Computed values

r²SCAN on HSE06 geometries predicts that a defect pair of an O interstitial and an interstitial H atom (O_{i}–H_{i}) in bixbyite In2O3 (Ia-3, No. 206) (charge 0, spin 1/2, about C1 symmetry, nucleus: In with 7 O at 2.16 to 2.39 Å and 1 H at 2.43 Å, 2.18 Å from the atom with the most spin) (remark: this charge is never the stable one) has a quadrupolar coupling constant CQ of ¹¹⁵In of 95.5 MHz and a spin-up minus spin-down electron count in the atom's Voronoi cell of -0.002 electrons.

DD-PBE0 on HSE06 geometries predicts that a vacancy of O next to a vacancy of Zn in InGaZnO4 (P2/m) (Ga and Zn ordered in rows, charge +1, spin 1/2, on the O site with 2 Ga and 2 Zn at a mean 1.99 Å, about C1 symmetry, nucleus: In with 6 O at 2.13 to 2.21 Å, 2.21 Å from the atom with the most spin) has a quadrupolar coupling constant CQ of ¹¹⁵In of 149 MHz and a spin-up minus spin-down electron count in the atom's Voronoi cell of -0.006 electrons.